Crystal	Symmetry	Case	Functional	Remark	Result
β-Si$_3$N$_4$	-	Al-on-Si substitution adjacent to a C-on-Si substitution, net spin 1 μB at charge 0 and 0 μB at charge -1, in a metastable form at charge 0	DFT (r2SCAN)	this method missed its lab check	acceptor ionization energy (0/−1) 0.36 eV; (0/−1) level's depth below the conduction band minimum 4.63 eV
4H-SiC	-	Mg-on-Si substitution adjacent to the Si vacancy, on the quasi-cubic site of Si and the quasi-cubic site of Si, net spin 0 μB at charge 0 and 1 μB at charge -1, in a metastable form at charge 0	HISS	the same atoms are lower as another defect; may be a broken-symmetry spin state; this method missed its lab check	acceptor ionization energy (0/−1) 0.88 eV; (0/−1) level's depth below the conduction band minimum 2.81 eV
Si2ON2	Cmc21	F on N's site	r²SCAN with HSE06 band edges	the host's gap may be too narrow; the carriers probably lie mostly on the host's atoms	(0/−2) level relative to the valence band maximum 4.79 eV; (0/−2) level's depth below the conduction band minimum 1.82 eV
titanium interstitial in amorphous Si$_3$N$_4$	-	mean over cells' lowest sites	HSE06 on r²SCAN geometries	not checked against measurements; a learned potential made the glass; the guest binds to a flaw of the glass in some cells; charge or spin leaves the guest in some cells; this method may prefer other sites	(+3/+2) level relative to the valence band maximum 1.73 eV; (+2/+1) level relative to the valence band maximum 1.74 eV
antiferrodistortive SrTiO$_3$	-	Pd-on-Ti substitution, net spin 0 μB at charge 0 and 1 μB at charge -1	HISS	depends on the cell's size; may include a distortion of the host itself; this method missed its lab check	acceptor ionization energy (0/−1) 2.54 eV; (0/−1) level's depth below the conduction band minimum 1.52 eV
alpha-Al$_2$O$_3$	-	Pb-on-Al substitution, in its lowest form at each charge	DFT (r2SCAN)	not checked against measurements	acceptor ionization energy (0/−1) 3.55 eV; pressure coefficient of the (0/-1) transition level relative to the valence band maximum 23 meV/GPa; pressure dependence of the (0/-1) level depth below E$_C$, d(E$_C$ − E$_T$)/dP 27 meV/GPa
Si	-	Au at a substitutional site adjacent to C at an interstitial site, net spin 1 μB at charge 0 and 0 μB at charge -1	HISS	the spin is unsure; the same atoms are lower as another defect; may be a broken-symmetry spin state; this method missed its lab check	acceptor ionization energy (0/−1) 0.72 eV; (0/−1) level's depth below the conduction band minimum 0.71 eV
t-HfO$_2$	-	vanadium-on-Hf substitution	DD-RSH-CAM	less sure for a partly filled d or f shell; a charge may not be stable; this method missed its lab check	(+1/0) level relative to the valence band maximum 2.76 eV; donor ionization energy (+1/0) 4.59 eV; acceptor ionization energy (0/−1) 2.97 eV; (0/−1) level's depth below the conduction band minimum 4.38 eV
h-BN	P6$_3$/mmc, No. 194	N vacancy, net spin 0 μB at charge +1 and 1 μB at charge 0	DD-r²SCAN	-	(+1/0) level relative to the valence band maximum 3.96 eV; donor ionization energy (+1/0) 2.78 eV
C-type La$_2$O$_3$	-	In-on-La substitution, on the 8a site with 6 O neighbours at a mean 2.45 Å	r²SCAN with HSE06 band edges	r2SCAN misplaces the host's 4f levels; the host's gap may be too narrow	(0/−2) level relative to the valence band maximum 3.86 eV; (0/−2) level's depth below the conduction band minimum 1.07 eV
CdI2-type HfS$_2$	-	Ag at an interstitial site	HSE06 + a hydrogenic model with r²SCAN's band mass	a lower state may be missing; less sure for a partly filled d or f shell; this method missed its lab check	(+1/0) level relative to the valence band maximum 1.84 eV; donor ionization energy (+1/0) 0.02 eV
ordered Hf$_{0.5}$Zr$_{0.5}$O$_2$	Pc, No. 7	Al-on-Zr substitution adjacent to H at an interstitial site, net spin 1 μB at charge -1 and 0 μB at charge -2, in a metastable form at charge -2	hybrid DFT (HSE06)	one charge is never the lowest (negative U); the host itself traps this carrier about as well	(−1/−2) level relative to the valence band maximum 5.49 eV; (−1/−2) level's depth below the conduction band minimum 0.13 eV
ordered Ga$_{0.75}$Al$_{0.25}$P	P$\bar{4}$3m, No. 215	Nb-on-Ga substitution, an ordered alloy	r²SCAN with HSE06 band edges	less sure for a partly filled d or f shell; a charge may not be stable	(+2/+1) level relative to the valence band maximum 0.21 eV; (+2/+1) level's depth below the conduction band minimum 2.08 eV; acceptor ionization energy (0/−1) 2.22 eV; (0/−1) level's depth below the conduction band minimum 0.07 eV
ordered GeSe$_{0.75}$S$_{0.25}$	P$\bar{1}$, No. 2	Pd-on-Ge substitution, an ordered alloy, on the 2i site with 1 S + 2 Se neighbours at a mean 2.53 Å	hybrid DFT (HSE06)	less sure for a partly filled d or f shell	acceptor ionization energy (0/−1) 0.57 eV; (0/−1) level's depth below the conduction band minimum 0.90 eV; (−1/−2) level relative to the valence band maximum 0.85 eV; (−1/−2) level's depth below the conduction band minimum 0.62 eV
platinum adatom on a single layer of GaS in vacuum, with no substrate	-	-	rev-vdW-DF2	such values missed their lab check	(+1/0) level relative to the valence band maximum -0.18 eV; donor ionization energy (+1/0) 2.61 eV; vacuum-referenced (+1/0) charge transition level -6.62 eV; acceptor ionization energy (0/−1) 2.18 eV; (0/−1) level's depth below the conduction band minimum 0.25 eV; vacuum-referenced (0/-1) charge transition level -4.27 eV
monoclinic ZrO$_2$	-	vanadium-on-Zr substitution, net spin 1 μB at charge 0 and 2 μB at charge -1	hybrid DFT (HSE06)	-	acceptor ionization energy (0/−1) 2.49 eV; (0/−1) level's depth below the conduction band minimum 2.80 eV